Calculated properties

Crystal, Case, Method, Remark, Neutral Cl removal energy at frozen geometry [eV]
"p(2×2)-reconstructed Si(100) slab (initially adsorbate-free, tilted dimers) with Cl added at a surface density of 5.1 nm⁻²", "recoil ejection of Cl from the surface, kick along the outward normal to the Cl atom, which has 1 Cl-Si bond to the surface and is outermost, 1.18 nm² cell at 0 K", HSE06 on r²SCAN geometries, the same calculation in r2SCAN missed its lab check on differences between elements' cohesive energies, 4.07